First-principles data

subsurface interstitial P under the Al(111) surface, 2.0 P atoms/nm², most stable site 2.15 to 4.3 Å deep by RPBE on rescaled rev-vdW-DF2 geometries (remark: the same calculation in rev-vdW-DF2 missed its lab check on pure metals; a host atom moved far off its site; metastable, as a structure with a displaced host atom lies lower) => solution energy of phosphorus with respect to gaseous PH3 less 3/2 H2 (exothermic negative) 1.53 eV, energy relative to the P adatom 2.22 eV
Mo(110) (clean surface), reaction MoO2Cl2 → MoO2Cl* + Cl* at a full inhibitor layer of butylamine (bound by BuNH2 → C4H10N* + ½ H2; 5.9 per nm²), 1.54 nm² cell, gas at 10 Pa by transition-state theory on r2SCAN+rVV10 (remark: not checked against measurements; from a constrained structure, not a true saddle; the inhibitors move aside, over an unknown barrier; the rate leaves out the wait in a deeper state, so may be far too fast; the top may be a constrained point on the way into the layer; with estimated vibrations) => common logarithm of the rate coefficient for the reverse process (per second) at 400 °C -18.5, log10 of the reactive sticking probability at 400 °C -15.0
dissociative electron attachment to gas-phase BiF2 yielding BiF⁻ + F by PBE0-D3(BJ)//ωB97X-D3(BJ) (remark: not checked against measurements) => thermochemical threshold Eth(0 K) 2.31 eV
gaseous BH2(OMe), name: methoxyborane by ωB97X-D3(BJ) => Hirshfeld atomic charge of B 0.19 e, Hirshfeld charge per terminal H on the central B atom -0.07 e, q_Hirshfeld(OMe) -0.06 e